rev-vdW-DF2 on r2SCAN+rVV10 geometries predicts that one Ne atom in amorphous Si28B6P4O75 (BPSG, 3 B : 2 P : 14 Si) (lowest-energy site in one cell, centered 3.05 Å from the nearest atom of the pristine glass, shortest contact Ne–O 3.05 Å) (remark: not checked against measurements; the glass is a bond-switching model) has a binding energy of the dissolved species in the host (free gas as zero, negative if bound) of -0.12 eV.

HSE06-D3//r2SCAN+rVV10 predicts that HCl on hydroxylated β-Ga2O3(010) (5.8 terminal and 5.8 bridging OH per nm²) (coverage 0.73 per nm², reacted: split into Cl (on Ga) and H (on O), 1 Cl-H bond opened) (remark: not checked against measurements; other products may be lower) has an adsorption energy with surface reaction, referenced to the gas-phase molecule (exothermic negative) of -1.40 eV.

RPBE//r2SCAN+rVV10 gives the reaction Cl(g) → Cl(surface) on initially clean W(110) after adsorption of 1.2 Cl atoms per nm² (simulation cell with a 0.85 nm² cross-section parallel to the surface) (remark: r2SCAN+rVV10 missed its lab check) a ΔEr averaged over coverage from 0 to this value of -3.64 eV.

B2GP-PLYP-D3(BJ)//ωB97X-D3(BJ) predicts that the gas-phase ion-pair formation e⁻ + nBuSH → CH3CH2CH2CH2S⁺ (rearranged) + H⁻ + e⁻ (parent molecule: 1-butanethiol) (remark: not checked against measurements) has a thermodynamic energy threshold E_thr at 0 K of 9.23 eV.

HSE06 on r2SCAN geometries predicts that an H atom (neighbours Zn at 1.69 Å (which has 3 O), In at 1.95 Å (4 O); nearest O at 2.52 and 2.68 Å) at an O vacancy holding one H (charge +1; as H on metal; the missing O was bonded to 2 In and 2 Zn; nearest metals Zn at 2.2 Å, In at 2.2 Å, Zn at 2.6 Å, Zn at 2.6 Å and In at 2.7 Å) in amorphous In-Ga-Zn-O (In:Ga:Zn = 5:1:6) (remark: such values missed their lab check, which had only other elements; a learned potential made the glass) has a NQCC C_Q for ²H of 0.042 MHz and a η (EFG) of 0.72.

transition-state theory on r2SCAN+rVV10 gives the reaction MoCl5 → MoCl4* + Cl* at a full inhibitor layer of butanethiol (bound by BuSH → C4H9S* + H*; 0.7 per nm²) on dried amorphous SiO2, with strained, exposed Si and 1.4 free OH per nm² (1.45 nm² cell, gas at 10 Pa) (remark: not checked against measurements; one patch of a glass that a learned potential made; the product can fall back, so it assumes a further step that takes 1 s; the slab has a lower form; with estimated vibrations) a log10 of the site-normalized net reaction rate in s⁻¹ at 250 °C, with competing channels neglected of -2.5, a log10 of the site-normalized net reaction rate in s⁻¹ at 400 °C, with competing channels neglected of -4.4 and a log10 of the site-normalized net reaction rate in s⁻¹ at 550 °C, with competing channels neglected of -6.1.

ωB97M-V//PBE0-D3(BJ) gives the gas-phase reaction HfF3Cl → HfF3 + Cl (remark: not checked against measurements) a bond dissociation enthalpy at 298 K of 512.7 kJ mol⁻¹, a Gibbs free energy change of the reaction at 298 K and 1 bar of 473 kJ mol⁻¹, a Gibbs free energy change of the reaction at 500 K and 1 bar of 447 kJ mol⁻¹ and a Gibbs free energy change of the reaction at 700 K and 1 bar of 421 kJ mol⁻¹.

r2SCAN+rVV10 gives EtI adsorbed on bare Co(0001) (intact molecule, surface coverage 1.19 nm^-2) (remark: at best metastable, as a reacted form is lower in r2SCAN+rVV10) a surface distortion energy of 0.07 eV, a molecular deformation energy on adsorption of 0.04 eV, an adsorbate-surface interaction energy relative to the deformed fragments of -1.31 eV and an adsorption energy contribution from nonlocal vdW correlation of -0.44 eV.